Simulation summary

We ran PET-MAD-S 1.6 (machine-learned potential) on Pt4NbV3 [I4/mmm] (remark: without LO-TO splitting) and found that its highest-frequency Γ mode without LO–TO splitting is 283 cm-1.

When ordered Mg0.25Cd0.5Hg0.25S [Pm] is calculated with r²SCAN, the shortest Mg–X distance (X in the first shell) is 2.452 angstrom and the maximum first-shell bond length around magnesium is 2.468 angstrom.

We ran PET-MAD-S 1.6 (machine-learned potential) on the sodium hafnium fluoride Na2HfF6 [P-31m] and found that its volume is 13.6 Å3/atom.

We ran PET-OMat-S+D3(BJ) (machine-learned potential) on Sr2H4SeS3 [Cm] (remark: without LO-TO splitting) and found that its highest-frequency Γ mode without LO–TO splitting is 2614 cm-1.

We ran PBEsol+DMFT on intermetallic Y3RhAl3Sn2 [P-62m] and found that its max. long-lived d moment (PM state) is 0.046 μ_B, its largest instantaneous d-shell moment m_inst is 1.177 μ_B and its m*/m_band is 1.012.

We ran HSE06 on Zr5Ru3 [P4/mmm] (remark: without LO-TO splitting) and found that its highest-frequency Γ mode without LO–TO splitting is 263 cm-1.

When YZrP2 [P4/mmm] is calculated with r²SCAN, the calculated VBM–CBM gap is 0.00 eV.

When the lead fluoride PbF4 [Fdd2] (fixed ZrF4 cell) is calculated with HSE06+BSE, the exciton binding energy (lowest direct state) is 1.544 eV and the energy of the first bright exciton is 2.163 eV.

We ran OFR2 on Li2CaSiSe4 [I-4] and found that its volume is 25.4 Å3/atom.

When ordered Cd0.25Zn0.75Se0.25Te0.75 [Amm2] is calculated with r2SCAN+SOC, the volume is 28.6 Å3/atom.

We ran SevenNet-l3i5 (machine-learned potential) on HfV2SiC4 [P3m1] (remark: doubtful: it relaxed to a cell whose proportions differ from the given one's by over 8%; without LO-TO splitting) and found that its highest-frequency Γ mode without LO–TO splitting is 858 cm-1.

When the rubidium zirconium chloride Rb2ZrCl6 [R-3] is calculated with r²SCAN, the lowest zone-center optical phonon frequency (negative if imaginary) is 14.93 cm-1, the orientationally averaged electronic relative permittivity εr,∞ is 2.824, the n_avg (long-wavelength limit, mean over directions) is 1.681 and the linear birefringence (e-ray index minus o-ray index) is 0.000.

We ran r²SCAN on SiSSe [I2_12_12_1] (remark: without LO-TO splitting) and found that its highest-frequency Γ mode without LO–TO splitting is 531 cm-1.

When the cesium potassium lead oxide CsKPb2O3 [C2] is calculated with r²SCAN, the volume is 24.7 Å3/atom.

We ran HSE06 on HgCd2S2Te [Imm2] (+3% biaxial strain parallel to (010), zero out-of-plane strain) and found that its average distance from each atom to its closest neighbor is 2.643 angstrom, its shortest Hg–X distance (X in the first shell) is 2.628 angstrom and its maximum first-shell bond length around mercury is 2.840 angstrom.

When the lithium nitride Li3N [Pm-3m] (uniaxial strain ε = +1% along [001]) is calculated with r²SCAN, the mass per unit volume is 0.991 g/cm³, the average distance from each atom to its closest neighbor is 1.938 angstrom, the shortest N–X distance (X in the first shell) is 1.933 angstrom, the maximum first-shell bond length around nitrogen is 1.952 angstrom and the mean transverse strain ε_trans is 0.021 %. When unstrained Li3N (P6/mmm) is measured, the density is 1.28 g/cm³.

When the iron boride FeB2 [Pnma] (at 15 GPa) is calculated with HSE06, the calculated VBM–CBM gap is 1.22 eV.

We ran LDA on BaLaZn2Sn2 [P-3m1] and found that its formation enthalpy is -0.61 eV atom⁻¹.

We ran r²SCAN on intermetallic CuAl3 [Pm-3m] and found that its electronic DOS in a window of about ±0.2 eV centered on the Fermi energy is 0.343 states/eV per atom, its mean Fermi velocity ⟨vF⟩ is 12.49 10⁵ m/s, its isotropically averaged Drude plasma energy is 10.69 eV and its product of resistivity and electron mean free path, averaged over directions is 6.042 10⁻¹⁶ Ω m².

We ran HSE06 on intermetallic SrAuZnGa [R3m] and found that its electronic DOS in a window of about ±0.2 eV centered on the Fermi energy is 0.424 states/eV per atom, its mean Fermi velocity ⟨vF⟩ is 5.993 10⁵ m/s, its isotropic shear modulus μ (Hill approximation) is 23.25 GPa, its modulus of elasticity (Hill average) is 60.55 GPa, its elastic constant C11 is 113.0 GPa and its elastic constant C12 is 48.71 GPa.

We ran GGA-PBEsol on CaCs2TeS [Ima2] (remark: doubtful: the cell and its end members may not have kept one structure) and found that its ΔH_mix relative to Cs2CaTe2 (Ibam) and Cs2CaS2 (Ibam) is 8.107 meV per atom.

When Nb3ZrC2P2 [P3m1] is calculated with r2SCAN+SOC, the electronic DOS in a window of about ±0.2 eV centered on the Fermi energy is 0.245 states/eV per atom.

We ran r2SCAN+rVV10 on Tl3Ca3SeS2Cl3 [Cm] (uniaxial strain ε = -1% along [100]) and found that its strain energy is 0.387 meV per atom and its uniaxial tensile stress (negative in compression) is -0.439 GPa.

We ran PET-OMAD-S+D3(BJ) (machine-learned potential) on CuAu-ordered InCuSe2 ((001) in-plane biaxial strain of +3%) and found that its orientation-averaged phonon thermal conductivity at 300 K is 6.571 W/(m K), its κph(300 K) perpendicular to the c axis is 7.269 W/(m K), its c-axis lattice thermal conductivity at 300 K is 5.173 W/(m K) and its direction-averaged lattice contribution to the thermal conductivity at 300 K with every element isotopically pure is 6.634 W/(m K). Experimentally, unstrained InCuSe2 (chalcopyrite, I-42d) has a thermal conductivity of 3.7 W/(m K) (300 K), a thermal conductivity of 0.086 W/(cm K) and a thermal conductivity of 9 W/(m K).